[DFT (PBEsol)] ordered Mg0.4Hg0.6Se [I-4m2, #119]: k (193 nm) = 1.691
[HSE06+D3] CO2 [Pbcn, #60]: lowest zone-centre optic mode frequency (negative when imaginary) = 19.52 cm^-1
[DFT (PBEsol)] chalcopyrite CuAlS2: directionally averaged hole effective mass (harmonic mean) = 0.647 m₀; vs measured: hole mass = 1.1 m_e (single crystal, heavy holes, topmost valence band V1, from exciton translation mass 1.0-1.3, exciton reflectivity analysis)
[hybrid DFT (HSE06)] MnC18N5H16O4 [P-1], +1.5% uniaxial strain along [001]: calculated E_g = 2.79 eV
[PET-MAD-S 1.6 (machine-learned potential)] TiTa2Mo5 [I4/mmm, #139]: K_0 = 177 GPa
[hybrid DFT (HSE06)] alpha-MoB2: near-Fermi-level density of states (DOS, window half-width ≈ 0.2 eV) = 0.395 states/eV per atom, average electron speed at the Fermi level = 7.844 10⁵ m/s
[AM05] NbTiN [P4/nmm, #129]: calculated E_g = 0.00 eV
[rSCAN] BaFeSO6 [P312, #149] (remark: doubtful): CBM effective mass = 3.40 m₀
[rMGGAC] NbCo2Ge [Fm-3m, #225]: net spin moment = 0.75 μB per atom
[PBEsol+DMFT] CuClI [P-1, #2], uniaxial [100] strain of -0.75%: largest paramagnetic-state d-shell local moment at long times = 0.014 μ_B, highest instantaneous on-site magnetic moment of the d electrons = 0.301 μ_B, quasiparticle mass renormalisation = 1.002
[DFT (r2SCAN)] InGa2 [I4/mmm, #139]: average volume per atom = 20.7 Å3/atom
[MACE-MPA-0 (machine-learned potential)] Ir2AgCuAl6 [P3m1, #156]: average volume per atom = 16.0 Å3/atom